DFT results

[r²SCAN+rVV10] MFM capacitor at V = 0 (film: Pca21 HfO2 (001), both electrodes: TiN (111) with Ti termination), 8 cation planes thick, rock-salt TiN strained to fit the film, abrupt single-domain model, polarization counted from cubic fluorite, with 1/2 O removed for each outermost cation at its top interface, polarized toward the top interface (remark: not checked against measurements; includes any change in the interface's reconstruction): ΔE vs. stoichiometric interface (ref. O2, 0 K, no correction) = 5.71 eV per O removed
[r²SCAN+rVV10] CoSi2(001)/Pca2_1-Hf0.5Zr0.5O2(001)/CoSi2(001) junction in short circuit with Si termination of both electrodes, 8 cation planes thick, ordered alloy, fluorite-type CoSi2 strained to fit the film, abrupt single-domain model, polarization counted from cubic fluorite, with 1/2 O removed for each outermost cation at its top interface, polarized away from the top interface (remark: not checked against measurements; the electrode is strained by up to 5.1%; includes any change in the interface's reconstruction): ΔE vs. stoichiometric interface (ref. O2, 0 K, no correction) = 4.56 eV per O removed